Simulation summary

Ru(0001) + (2×2)-O_hcp at θ = 1/4, reaction MoO2Cl2 → MoO2Cl* + Cl* at a full inhibitor layer of (dimethylamino)trimethylsilane (bound by SiMe3(NMe2) → SiC3H9* + C2H6N*; 1.1 per nm²), less one molecule per cell,, 1.76 nm² cell, gas at 10 Pa
functional: transition-state theory on optB88-vdW//r2SCAN+rVV10
remark: not checked against measurements; an upper limit; with estimated vibrations
log10 of the net rate per site in s⁻¹ at 250 °C, ignoring competing reactions: 4.2
log10 of the net rate per site in s⁻¹ at 400 °C, ignoring competing reactions: 4.2
log10 of the net rate per site in s⁻¹ at 550 °C, ignoring competing reactions: 3.7